Calculated properties

formula, symmetry, case, method, result, observed
RbScMo2O8, #164, (0001) surface, r2SCAN+rVV10, VBM depth below vacuum 6.74 eV, -
monoclinic La2Ti2O7, -, -, Boltzmann equation in r2SCAN, "relative coherence contribution to the lattice thermal conductivity at room temperature (BTE, r2SCAN) 46.09 %; κL,max/κL,min at room temperature (r2SCAN, BTE) 2.23; smallest eigenvalue of the κL tensor at room temperature (r2SCAN-BTE) 1.07 W m-1 K-1; mean relative phonon linewidth at room temperature (BTE, r2SCAN) 3.63 %; mean phonon thermal conductivity at room temperature calculated with the r2SCAN functional 1.87 W m-1 K-1", -
Cd2Sn2SbP3, #5, -, r2SCAN's bands fitted to HSE06's (with spin-orbit coupling), Eg of the adopted band structure in HSE06 with spin-orbit interaction 0.73 eV, -
LiBiSnTe3, #44, (105) surface, r2SCAN+rVV10, surface energy per unit area 0.36 J/m2, -
ScTi2N, #65, -, r2SCAN+rVV10, theoretical density 4.28 g/cm3; energy relative to competing phases 80 meV/atom; cohesion energy 5.77 eV atom⁻¹; D(EF) 0.87 per eV per atom, -
VPt3, #221, (111) surface, r²SCAN, surface energy per unit area 1.93 J/m2, -
tetragonal ZrF4, -, -, r²SCAN, ΔHf -4.04 eV atom⁻¹, "ZrF4 (monoclinic, C2/c): formation enthalpy -1911.3 kJ/mol (298 K)"
barylite-1O (BaBe2Si2O7), -, -, Boltzmann equation in r2SCAN, "relative coherence contribution to the lattice thermal conductivity at room temperature (BTE, r2SCAN) 6.03 %; mean phonon Γ/ω (r2SCAN, 300 K) 1.1 %; orientation-averaged phonon thermal conductivity at room temperature from r²SCAN Boltzmann transport calculations 5.81 W m-1 K-1", -